Calculated properties

At the r2SCAN+rVV10 level, ZrBi2 [Pnnm] shows an elastic constant C44 of 52.0 GPa, an elastic constant C55 of 51.7 GPa and an elastic constant C66 of 46.1 GPa.